Calculated properties

Within DFT (r2SCAN), Sr$_2$CuO$_2$Cl (R-3m) (evaluated at temperature T = 300 K) is found to have a phonon thermal conductivity (κ$_{ph}$) of 4.6 W/m-K, a κ$_{lat}$ without phonon-isotope scattering of 4.6 W/m-K, a phonon thermal conductivity κ$_{ph}$ in grains of size 100 nm of 3.5 W/m-K, a phononic thermal diffusivity of 2.7 mm²/s, a C$_V$/V of 1.71 MJ/(m³ K) and an anharmonic phonon linewidth as a percentage of phonon frequency (weighted by heat capacity) of 1.8. Within DFT (r2SCAN), lanthanum zirconium oxide (C2/m) (evaluated at temperature T = 600 K) is found to have a lattice thermal conductivity along the a axis of 2.9 W/m-K, a b-axis lattice thermal conductivity of 2.3 W/m-K and a phonon thermal conductivity parallel to c of 2.6 W/m-K. TlNdSe2 (R-3m) (at 300 K) was studied in r2SCAN+rVV10, where its phonon thermal conductivity (κ$_{ph}$) equals 1.5 W/m-K, its κ$_{lat}$ without phonon-isotope scattering equals 1.6 W/m-K, its phonon thermal conductivity κ$_{ph}$ in grains of size 100 nm equals 1.2 W/m-K, its phononic thermal diffusivity equals 1.2 mm²/s, its C$_V$/V equals 1.33 MJ/(m³ K) and its anharmonic phonon linewidth as a percentage of phonon frequency (weighted by heat capacity) equals 2.5. MnPdO$_4$ (C2/m) (evaluated at temperature T = 300 K) was studied in r2SCAN+U+rVV10, where its phonon thermal conductivity (κ$_{ph}$) equals 120 W/m-K, its κ$_{lat}$ without phonon-isotope scattering equals 130 W/m-K, its phonon thermal conductivity κ$_{ph}$ in grains of size 100 nm equals 51 W/m-K, its phononic thermal diffusivity equals 45 mm²/s, its C$_V$/V equals 2.66 MJ/(m³ K) and its anharmonic phonon linewidth as a percentage of phonon frequency (weighted by heat capacity) equals 0.27. Within r2SCAN+rVV10, Sr$_2$BiGaSe$_5$ (Cmc2$_1$) (evaluated at temperature T = 300 K) is found to have a phonon thermal conductivity (κ$_{ph}$) of 1.3 W/m-K, a κ$_{lat}$ without phonon-isotope scattering of 1.3 W/m-K, a phonon thermal conductivity κ$_{ph}$ in grains of size 100 nm of 1.1 W/m-K, a phononic thermal diffusivity of 0.90 mm²/s, a C$_V$/V of 1.47 MJ/(m³ K) and an anharmonic phonon linewidth as a percentage of phonon frequency (weighted by heat capacity) of 2.1. Within r2SCAN+rVV10, IrAsS$_4$ (C2/m) (evaluated at temperature T = 600 K) is found to have a phonon thermal conductivity (κ$_{ph}$) of 11 W/m-K, a κ$_{lat}$ without phonon-isotope scattering of 11 W/m-K, a phonon thermal conductivity κ$_{ph}$ in grains of size 100 nm of 7.4 W/m-K, a phononic thermal diffusivity of 5.3 mm²/s, a C$_V$/V of 2.08 MJ/(m³ K) and an anharmonic phonon linewidth as a percentage of phonon frequency (weighted by heat capacity) of 1.5. CuHg$_2$AlTe$_4$ (Pmn2$_1$) (evaluated at temperature T = 300 K) was studied in r2SCAN+rVV10, where its lattice thermal conductivity along the a axis equals 1.4 W/m-K, its b-axis lattice thermal conductivity equals 0.81 W/m-K and its phonon thermal conductivity parallel to c equals 1.0 W/m-K. CoMnAlO$_4$ (P4$_1$22) (evaluated at temperature T = 300 K) was studied in r2SCAN+U, where its lattice thermal conductivity along the a axis equals 16 W/m-K, its b-axis lattice thermal conductivity equals 16 W/m-K and its phonon thermal conductivity parallel to c equals 15 W/m-K. Within r2SCAN+rVV10, SrCaMgAsP (Cmc2$_1$) (evaluated at temperature T = 600 K) is found to have a lattice thermal conductivity along the a axis of 2.3 W/m-K, a b-axis lattice thermal conductivity of 1.4 W/m-K and a phonon thermal conductivity parallel to c of 1.5 W/m-K. CsCl-type TiCo (evaluated at temperature T = 300 K) was studied in DFT (r2SCAN) (remark: metallic, and in good metals electrons carry most of the heat; the lattice part leaves out scattering by electrons, so may be too high), where its phonon thermal conductivity (κ$_{ph}$) equals 58 W/m-K, its κ$_{lat}$ without phonon-isotope scattering equals 68 W/m-K, its phonon thermal conductivity κ$_{ph}$ in grains of size 100 nm equals 37 W/m-K, its phononic thermal diffusivity equals 20 mm²/s, its C$_V$/V equals 2.85 MJ/(m³ K) and its anharmonic phonon linewidth as a percentage of phonon frequency (weighted by heat capacity) equals 0.20. Within DFT (r2SCAN), Ba2CaMgAl2F14 (C2/c) (at 600 K) is found to have a lattice thermal conductivity along the a axis of 0.98 W/m-K, a b-axis lattice thermal conductivity of 1.2 W/m-K and a phonon thermal conductivity parallel to c of 1.1 W/m-K. Within DFT (r2SCAN), TaO(AsO$_4$) (P4/n) (evaluated at temperature T = 600 K) is found to have a phonon thermal conductivity (κ$_{ph}$) of 5.1 W/m-K, a κ$_{lat}$ without phonon-isotope scattering of 5.1 W/m-K, a phonon thermal conductivity κ$_{ph}$ in grains of size 100 nm of 4.0 W/m-K, a phononic thermal diffusivity of 1.7 mm²/s, a C$_V$/V of 3.00 MJ/(m³ K) and an anharmonic phonon linewidth as a percentage of phonon frequency (weighted by heat capacity) of 3.1. Ba2GeN2 (Cmce) (at 300 K) was studied in DFT (r2SCAN) (remark: metallic, and in good metals electrons carry most of the heat; the lattice part leaves out scattering by electrons, so may be too high), where its phonon thermal conductivity (κ$_{ph}$) equals 1.3 W/m-K, its κ$_{lat}$ without phonon-isotope scattering equals 1.3 W/m-K, its phonon thermal conductivity κ$_{ph}$ in grains of size 100 nm equals 1.1 W/m-K, its phononic thermal diffusivity equals 0.77 mm²/s, its C$_V$/V equals 1.64 MJ/(m³ K) and its anharmonic phonon linewidth as a percentage of phonon frequency (weighted by heat capacity) equals 4.6. BaMg$_2$BiSb (P3m1) (evaluated at temperature T = 300 K) was studied in r2SCAN+rVV10, where its lattice thermal conductivity along the a axis equals 5.6 W/m-K, its b-axis lattice thermal conductivity equals 5.6 W/m-K and its phonon thermal conductivity parallel to c equals 4.4 W/m-K. Within r2SCAN+rVV10, Ba$_2$YInS$_5$ (Cmc2$_1$) (evaluated at temperature T = 300 K) is found to have a lattice thermal conductivity along the a axis of 3.8 W/m-K, a b-axis lattice thermal conductivity of 1.1 W/m-K and a phonon thermal conductivity parallel to c of 1.7 W/m-K. Within DFT (r2SCAN), calcium metavanadate (C2/m) (evaluated at temperature T = 300 K) is found to have a lattice thermal conductivity along the a axis of 2.1 W/m-K, a b-axis lattice thermal conductivity of 6.7 W/m-K and a phonon thermal conductivity parallel to c of 3.5 W/m-K. YAl$_7$N$_8$ (Cm) (evaluated at temperature T = 300 K) was studied in DFT (r2SCAN), where its phonon thermal conductivity (κ$_{ph}$) equals 41 W/m-K, its κ$_{lat}$ without phonon-isotope scattering equals 41 W/m-K, its phonon thermal conductivity κ$_{ph}$ in grains of size 100 nm equals 20 W/m-K, its phononic thermal diffusivity equals 17 mm²/s, its C$_V$/V equals 2.35 MJ/(m³ K) and its anharmonic phonon linewidth as a percentage of phonon frequency (weighted by heat capacity) equals 0.37. TiV$_2$O$_6$ (Cm) (evaluated at temperature T = 600 K) was studied in r2SCAN+U, where its lattice thermal conductivity along the a axis equals 3.5 W/m-K, its b-axis lattice thermal conductivity equals 5.4 W/m-K and its phonon thermal conductivity parallel to c equals 4.9 W/m-K. Within r2SCAN+U, manganese(II) aluminate spinel (Fd-3m) (evaluated at temperature T = 600 K) is found to have a phonon thermal conductivity (κ$_{ph}$) of 8.4 W/m-K, a κ$_{lat}$ without phonon-isotope scattering of 8.4 W/m-K, a phonon thermal conductivity κ$_{ph}$ in grains of size 100 nm of 6.5 W/m-K, a phononic thermal diffusivity of 2.2 mm²/s, a C$_V$/V of 3.78 MJ/(m³ K) and an anharmonic phonon linewidth as a percentage of phonon frequency (weighted by heat capacity) of 2.7. zinc selenate (Cmcm) (evaluated at temperature T = 300 K) was studied in DFT (r2SCAN), where its phonon thermal conductivity (κ$_{ph}$) equals 3.3 W/m-K, its κ$_{lat}$ without phonon-isotope scattering equals 3.3 W/m-K, its phonon thermal conductivity κ$_{ph}$ in grains of size 100 nm equals 2.7 W/m-K, its phononic thermal diffusivity equals 1.3 mm²/s, its C$_V$/V equals 2.52 MJ/(m³ K) and its anharmonic phonon linewidth as a percentage of phonon frequency (weighted by heat capacity) equals 3.5. Sr$_5$CaTe$_6$ (C2/m) (evaluated at temperature T = 600 K) was studied in r2SCAN+rVV10, where its lattice thermal conductivity along the a axis equals 3.4 W/m-K, its b-axis lattice thermal conductivity equals 3.1 W/m-K and its phonon thermal conductivity parallel to c equals 3.4 W/m-K. Within r2SCAN+U, Ca2TaMoO6 (P21/c) (at 300 K) is found to have a phonon thermal conductivity (κ$_{ph}$) of 6.5 W/m-K, a κ$_{lat}$ without phonon-isotope scattering of 6.5 W/m-K, a phonon thermal conductivity κ$_{ph}$ in grains of size 100 nm of 4.4 W/m-K, a phononic thermal diffusivity of 2.4 mm²/s, a C$_V$/V of 2.66 MJ/(m³ K) and an anharmonic phonon linewidth as a percentage of phonon frequency (weighted by heat capacity) of 1.9. Within r2SCAN+rVV10, Ba$_2$MgBiSb (Cmc2$_1$) (evaluated at temperature T = 600 K) is found to have a lattice thermal conductivity along the a axis of 1.0 W/m-K, a b-axis lattice thermal conductivity of 0.59 W/m-K and a phonon thermal conductivity parallel to c of 0.76 W/m-K. SrCaZnSbP (Cmc2$_1$) (evaluated at temperature T = 600 K) was studied in r2SCAN+rVV10, where its lattice thermal conductivity along the a axis equals 1.3 W/m-K, its b-axis lattice thermal conductivity equals 0.65 W/m-K and its phonon thermal conductivity parallel to c equals 0.75 W/m-K.